Calculated properties

With ωB97M-V/SMD//B3LYP-D4 with 12 explicit outer waters, we obtain for [Co(C$_3$H$_4$N$_2$)$_3$(H$_2$O)$_3$]²⁺ in aqueous solution (octahedral, quartet, ligand bound by 3 ring N, protonated at ring N ×3; ligand, in any protonation state: imidazole) an intrinsic atomic orbital charge summed over the explicit outer waters of 0.41 e.

Calculations on the reaction Mg(C5H5)2(g) → MgC5H5* + C5H5* (dissociative adsorption; MgC5H5 goes to the Al atom and C5H5 to the N atom) at two top atoms that face each other across a trough (bare Al and bare N) on clean AlN (10$\bar{1}$0) (slab model with a 1.23 nm² lateral cell) with r²SCAN+rVV10 (remark: this method missed its lab check on barriers; a higher saddle may lie on the way; a lower path may exist; crowded by its periodic images; the saddle covers only part of the step) yield an activation energy from the adsorbed state of 3.86 eV and a ΔE‡ measured from the infinitely separated reactants of 0.35 eV.